- CaCuAl (space group P4/nmm): PBEsol electrical resistivity at 300 K 10.2 μΩ·cm
- SrH2 (space group Fm-3m): LDA frequency of the highest optical mode at Γ in the computed cell 1019 1/cm
- Ti2Hg (space group I4/mmm): PET-OMAD-S (machine-learned potential) volume 17.6 Å³ per atom
- Cu2SnGeTe4 (space group Fmm2), cell parameters taken from Na2SnGeTe4: MACE-MPA-0 (machine-learned potential) (remark: without LO-TO splitting) ω_max(Γ) 152 1/cm
- Cd6S3Se2Te (space group P31m): HSE06 computed lowest direct bandgap 1.505 eV
- ordered Hf0.5Zr0.5V5 (space group C2/m), +0.8% biaxial strain parallel to (001): MACE-MPA-0 (machine-learned potential) (remark: without LO-TO splitting) ω_max(Γ) 250 1/cm
- Ag2CaSnS4 (space group I-42m): PBEsol volume 24.6 Å³ per atom
- ScAlWO6 (space group P-31c): BEEF-vdW Debye temperature Θ_D from the average sound velocity 575.8 K
- Ag2GeTe2Se (space group Cmc2_1), cell parameters taken from Ag2GeTe2S: HSEsol computed band gap E_g 0.85 eV
- D022 NbPd3 (space group I4/mmm), +5.4% shear strain between [110] and [001]: HSE06 computed band gap E_g 0.00 eV
- TaNb5 (space group Cmmm): HSE06 bulk elastic modulus 186 GPa
- ordered Hf0.5Ti0.5S2 (space group P-3m1), +3.6% biaxial strain parallel to (0001): r²SCAN+rVV10 strain energy E_s 27.55 meV/atom, direction-averaged in-plane stress σ_ip (positive for tension) 5.681 GPa
- Be2Cd2ZnHgS6 (space group Cm), +2.25% [100]/[010] shear strain: MACE-MPA-0 (machine-learned potential) strain energy E_s 0.467 meV/atom, τ_shear 0.315 GPa
- Ba4SbTe2I (space group I4/mmm): MS1 hole conductivity effective mass (directional harmonic mean) 0.464 m_e
- Ba2NbSnO6 (space group P4/mmm): MACE-MPA-0 (machine-learned potential) wavenumber of the lowest-lying optical phonon at the Brillouin zone centre (negative if imaginary) 72.46 1/cm
- ZrGa2-type TiAl2, biaxially strained by -3% in the (100) plane, cell otherwise fixed: PBEsol+DMFT largest local d moment surviving at long times in the paramagnet 0.131 Bohr magnetons, highest instantaneous on-site magnetic moment of the d electrons 1.651 Bohr magnetons, mass enhancement factor 1.149
- RuPdSi2 (space group Pmc2_1): TM electronic DOS in a window of about ±0.2 eV centered on the Fermi energy 0.186 states/eV per atom
- SnB2ZrS3O3 (space group P1), on the lattice of PbB2ZrS3O3: PBE0-1/3 computed band gap E_g 4.09 eV
- w-InN, ε_[11-20] = -1.6%, uniaxial: r²SCAN strain energy E_s 2.010 meV/atom, longitudinal stress in uniaxial tension (+) or compression (−) -2.574 GPa
- Zn2ZrO4 (space group C2/m): r²SCAN volume 13.0 Å³ per atom
- Na2LiMoF6 (space group Fm-3m): PBEsol (remark: without LO-TO splitting) ω_max(Γ) 582 1/cm
- CaAgI5Br (space group P1): PBEsol mass per unit volume 4.912 g/cm^3, ⟨d_NN⟩ 2.774 Å, cell length a 4.560 Å, b 7.435 Å, lattice parameter c 8.699 Å, average Ca-site bond length (8 nearest neighbors) 3.364 Å
- ScAg2Ga (space group P4/mmm): PBEsol ΔE_f -0.22 eV atom⁻¹
- C6N6O3 (space group P6_3/m), under an applied pressure of 1 GPa: r²SCAN+D3(BJ) computed lowest direct bandgap 2.499 eV